First-principles data

With hybrid DFT (HSE06), we obtain for P_Si + H near the HfO₂/SiO₂/Si₀.₇₅Ge₀.₂₅(001) interface, Si₀.₇₅Ge₀.₂₅ pseudomorphically strained to Si (7.3 Å inside Si₀.₇₅Ge₀.₂₅ from interface 1, the top Si₀.₇₅Ge₀.₂₅ (001) surface capped by SiO₂) (remark: one site in one model; the passivant doesn't stay bonded at the defect; its depth differs with its charge; not checked against measurements) a ΔE_rxn for passivation at EF = (EC + EV)/2 of Si₀.₇₅Ge₀.₂₅ (molecular H₂ reservoir, negative = exothermic) of 1.13 eV. Calculations on C on O's site with added H near the interface of amorphous HfO2 on amorphous In2O3 (2.3 Å into the amorphous In2O3 from interface 1) with hybrid DFT (HSE06) (remark: one site in one model; includes a wider rearrangement of the stack; an unsure charge correction; the passivant doesn't stay bonded at the defect; its depth differs with its charge; not checked against measurements) yield a passivation reaction energy referenced to H₂ molecules, with the Fermi level at mid-gap of amorphous In₂O₃ (negative = exothermic) of -1.63 eV. With HISS, we obtain for a V_O–H complex near the SiO₂/polar GaN interface (a-SiO₂/GaN(0001) Ga-face, interface 1, 1.2 Å into the a-SiO₂) (remark: one site in one model; the passivant doesn't stay bonded at the defect; includes a wider rearrangement of the stack; not checked against measurements) a ΔE_rxn for passivation at EF = (EC + EV)/2 of GaN (molecular H₂ reservoir, negative = exothermic) of -0.27 eV. With HISS, we obtain for a near-interface N vacancy complexed with 2 H atoms at Al₂SiO₅/GaN(0001) (Al₂SiO₅/GaN interface 1, gallium-polar (0001) orientation of the GaN, 1.5 Å into the GaN) (remark: one site in one model; the defect moves or rebonds away from this site; includes a wider rearrangement of the stack; not checked against measurements) a ΔE_rxn for passivation at EF = (EC + EV)/2 of GaN (molecular H₂ reservoir, negative = exothermic) of 1.15 eV. With DFT (r2SCAN), we obtain for a normal Si-Si bond with an extra H atom near the interface of SiO₂ on the (001) face of relaxed Si₀.₅Ge₀.₅ (depth in Si₀.₅Ge₀.₅ = 0.7 Å, relative to interface 2) (remark: one site in one model; not checked against measurements) a ΔE_rxn for passivation at EF = (EC + EV)/2 of Si₀.₅Ge₀.₅ (molecular H₂ reservoir, negative = exothermic) of 0.99 eV. Calculations on Si on Ga's site with added H near the interface of Si3N4 on the polar faces of GaN (0.8 Å into the GaN from interface 1, the Ga face, (0001), of GaN against Si3N4) with DFT (r2SCAN) (remark: one site in one model; its depth differs with its charge; not checked against measurements) yield a ΔE_rxn for passivation at EF = (EC + EV)/2 of GaN (molecular H₂ reservoir, negative = exothermic) of -0.70 eV. With hybrid DFT (HSE06), we obtain for C substituting for O, with H added, near the a-Al₂O₃/a-InGa₃Zn₂O₈ interface (1.8 Å from interface 1 on the amorphous InGa₃Zn₂O₈ side) (remark: one site in one model; includes a wider rearrangement of the stack; an unsure charge correction; its depth differs with its charge; the passivant doesn't stay bonded at the defect; not checked against measurements) a passivation reaction energy referenced to H₂ molecules, with the Fermi level at mid-gap of amorphous InGa₃Zn₂O₈ (negative = exothermic) of -1.13 eV. With HISS, we obtain for an O vacancy with added 2 H near the interface of SiO2 on the polar faces of 4H-SiC (model 3) (depth 0.8 Å in a-SiO₂ from interface 1, on Si-face 4H-SiC (0001)) (remark: one site in one model; not checked against measurements) a defect passivation energy (products minus reactants) for a molecular H₂ reservoir, with EF midway between the VBM and CBM of 4H-SiC of -0.56 eV.